Computed values

DFT-PBEsol run on Ti-Co compound TiCo (space group Pm-3m, no. 221) finished: electronic DOS in a window of about ±0.2 eV centered on the Fermi energy = 1.146 states/eV per atom, ⟨vF⟩ = 3.211 10⁵ m/s, spin polarisation near the Fermi level = 9.78 %, largest single-site spin moment (m_max) = 0.727 Bohr magnetons
PBE+D3(BJ) run on SnZrAs2I2 (space group P2/m, no. 10), under biaxial strain of +3% in the (100) plane, other dimensions fixed finished: electronic DOS in a window of about ±0.2 eV centered on the Fermi energy = 0.636 states/eV per atom, average in-plane normal stress (+ tensile, − compressive) = 1.400 GPa
DFT-PBE run on HfZr4C2N3 (space group R3m), at 8 GPa finished: electronic DOS in a window of about ±0.2 eV centered on the Fermi energy = 0.234 states/eV per atom
DFT-r2SCAN run on Ni3In2S2 (space group R-3m) finished: electronic DOS in a window of about ±0.2 eV centered on the Fermi energy = 0.411 states/eV per atom
DFT (LDA) run on Ag-In compound AgIn (space group P4/mmm, no. 123), +0.5% isotropic strain within the (100) plane finished: electronic DOS in a window of about ±0.2 eV centered on the Fermi energy = 0.332 states/eV per atom, ⟨vF⟩ = 11.86 10⁵ m/s
DFT-r2SCAN run on CaCu5-type Ir5Th finished: electronic DOS in a window of about ±0.2 eV centered on the Fermi energy = 0.985 states/eV per atom
LDA+SOC run on GePbCSn (space group P3m1, no. 156) finished: electronic DOS in a window of about ±0.2 eV centered on the Fermi energy = 0.287 states/eV per atom
PBE+D3(BJ) run on Au-Cu-Sn compound Au2CuSn (space group C2/m, no. 12), external pressure of 0.5 GPa finished: electronic DOS in a window of about ±0.2 eV centered on the Fermi energy = 0.275 states/eV per atom, ⟨vF⟩ = 9.133 10⁵ m/s